DFT results

| Compound | Space group | Functional | Result |
|---|---|---|---|
| AgBrF | C2/c, monoclinic | r2SCAN | volume per atom 22.0 Å^3/atom |
| Y$_{2}$S$_{2}$BrCl | Pmm2, orthorhombic | HSE06 | computed smallest direct gap 3.88 eV; computed electronic band gap E$_{g}$ with SOC included 3.86 eV |
| RhPd$_{4}$Pt$_{4}$ | I4/mmm, tetragonal | r2SCAN | DOS at the Fermi level (SOC included) 1.32 per eV per atom |
| NaLi$_{2}$VS$_{4}$ | I$\bar{4}$2m, tetragonal | r2SCAN | density of states effective mass for electrons 2.8 mₑ; effective DOS N$_{c}$ (T = 300 K) 1.2e+20 cm⁻³; ΔE to next CB 0.00 eV; effective mass of a hole (m*$_{h}$) 1.7 mₑ; hole density-of-states effective mass 2.6 mₑ; VB effective density of states at 300 K 1e+20 cm⁻³ |
| Rb$_{2}$Np$_{2}$S$_{5}$ | Cmce, orthorhombic | HSE06 | computed E$_{g}$ 0.66 eV |
| Ba$_{3}$Mg$_{7}$Ga$_{4}$ | C2/m, monoclinic | r2SCAN | ρλ along the worst axis 37.4 ×10⁻¹⁶ Ω m² |
| uranium iron germanide UFe2Ge2 | I4/mmm, #139 | r2SCAN | real part of the relative permittivity at 633 nm 1.5; imaginary permittivity ε″ at 633 nm 16 |
| Mg$_{2}$GeI$_{6}$ | P$\bar{3}$1m, trigonal | r²SCAN+rVV10 | convex hull distance ΔE$_{hull}$ 2 meV atom⁻¹; E$_{coh}$ 2.74 eV/atom; calculated density 4.68 g/cm3; formation energy with SOC -0.898 eV/atom |
| Sc$_{2}$IrZn | Fm$\bar{3}$m, cubic | r2SCAN | DOS at the Fermi level (SOC included) 0.52 per eV per atom; atomization energy per atom with SOC 4.75 eV/atom |
| AgMn(PO4)2 | C2/m | r²SCAN+U | net magnetization 0.00 μ_B/atom |
| ZrRh | Pnma, orthorhombic | r2SCAN | plasma frequency 3.09 eV; root mean square (RMS) electron velocity on the Fermi surface 4.13 ×10⁵ m/s; ρ$_{0}$ × λ 22.6 ×10⁻¹⁶ Ω m²; minimum plasma frequency 2.80 eV; maximum plasma frequency 3.26 eV; resistivity–mean free path product along the best axis 20.5 ×10⁻¹⁶ Ω m² |
| ScV$_{2}$O$_{6}$ | Cm, monoclinic | HSE06 | magnitude of the largest V magnetic moment within atomic spheres 0.72 μ_B |